Calculated properties

Compound; Symmetry; Functional; E_f [eV per atom]
NaMgScMoO6; C2; r²SCAN; -2.63
CsRbCa2HfNb2O10; Pmc2_1; r²SCAN; -3.07
ReO2(AsO4); P-1; r²SCAN+rVV10; -1.46
MoHg7P13; P-3; r²SCAN+rVV10; 0.11